DFT results

Formula  Symmetry  System  Method  Remark  Result  experiment
tetragonal FeNbO$_6$Pb$_2$  P4/mmm, tetragonal  (001) biaxial strain, ε = -1.6%  PBEsol  -  density of states within about 0.2 eV of the Fermi energy 0.287 states/eV per atom; near-E$_F$ spin polarization -44.84 %; largest local spin magnetic moment μ$_{spin}$ 3.067 μ_B; strain-induced change in total energy 5.649 meV/atom; mean in-plane stress σ$_∥$ (positive = tensile) -4.513 GPa  unstrained PbFe0.5Nb0.5O3 (alloy, rhombohedral perovskite, R3): ordered moment 0.8 μB (polycrystal, for Fe, 77 K, neutron diffraction)
orthorhombic titanium monosilicide  Cmmm, orthorhombic  +1.6% [001] uniaxial strain  PBEsol  -  density of states within about 0.2 eV of the Fermi energy 0.562 states/eV per atom; strain-induced change in total energy 1.843 meV/atom; tension-positive uniaxial stress 2.787 GPa  -
Rb2WF4Cl2  P4/mmm  -  PBEsol  -  density of states within about 0.2 eV of the Fermi energy 0.897 states/eV per atom  -
CuSbSe2  R3m  -  PBEsol  -  density of states within about 0.2 eV of the Fermi energy 0.477 states/eV per atom; average Fermi velocity 4.530 10⁵ m/s  -
CeIr5  P6/mmm  at 20 GPa  LDA  -  density of states within about 0.2 eV of the Fermi energy 1.159 states/eV per atom  -
cubic trichromium silicide  Fm$\bar{3}$m, cubic  -  vdW-DF2  doubtful  density of states within about 0.2 eV of the Fermi energy 0.685 states/eV per atom; average Fermi velocity 2.685 10⁵ m/s; near-E$_F$ spin polarization -24.37 %; largest local spin magnetic moment μ$_{spin}$ 1.298 μ_B  -
CuInAsCl  I212121  +3.6% biaxial strain in the (001) plane, other dimensions held  PBEsol  doubtful  density of states within about 0.2 eV of the Fermi energy 0.020 states/eV per atom  -
Ni3PdIn2  I4mm  -  r2SCAN  -  density of states within about 0.2 eV of the Fermi energy 0.489 states/eV per atom  -
tetragonal Pb$_2$STe  P4/mmm, tetragonal  -  PW91  doubtful  density of states within about 0.2 eV of the Fermi energy 0.375 states/eV per atom; average Fermi velocity 6.563 10⁵ m/s  -
Co4Mn3Al  Im-3m  -  PBEsol  -  density of states within about 0.2 eV of the Fermi energy 0.579 states/eV per atom; near-E$_F$ spin polarization 86.18 %; Voigt–Reuss–Hill shear modulus 118.3 GPa; Young's modulus (Voigt–Reuss–Hill average) 301.4 GPa; stiffness matrix element C11 319.5 GPa; stiffness matrix element C12 173.8 GPa  -
hexagonal C$_3$Ta$_2$V  P$\bar{6}$, hexagonal  fixed Ta$_2$VN$_3$ cell  LDA  -  density of states within about 0.2 eV of the Fermi energy 0.628 states/eV per atom  -
hexagonal zirconium tribromide  P6$_3$/mcm, hexagonal  (11$\bar{2}$0) biaxial strain, ε = +2.4%  optB88-vdW  doubtful  density of states within about 0.2 eV of the Fermi energy 0.436 states/eV per atom  -